Simulation summary

CaCdO2 (R-3m, no. 166) by r2SCAN+rVV10 -> volume 13.2 Å³ per atom
TiNb2O5 (P1, no. 1) by r2SCAN+U -> volume 11.4 Å³ per atom